Formula  System  Theory  Remark  Result
Ar at the Σ11 (332)[1-10] symmetric tilt grain boundary in bcc Mo  one solute atom per 0.93 nm²  r2SCAN  not checked against measurements  segregation energy to the free surface, referenced to a substitutional solute in bulk Mo, most favourable site on either fracture surface (negative favours segregation) -8.41 eV
Cu at the coincidence boundary between Mo (110) and 3C-SiC (111) terminated by Si  solute coverage 1 atom per 0.84 nm², 6:5 coincidence cell, 19.5° rotation, SiC strained 2.3% and 0.2%  r2SCAN  not checked against measurements; an idealized interface, with no sites tried inside the SiC; includes a transfer of charge that parted faces wouldn't have  free-surface segregation energy of a substitutional solute in bulk molybdenum, segregated to the SiC fracture surface (negative if bound) -0.67 eV